Computed values

formula & system & functional & energy cost of the most favourable interchange of one beryllium atom and one silicon atom [eV] \\
\hline
chalcopyrite BeSiAs$_2$ & elements: Be and Si & r2SCAN & 0.99 \\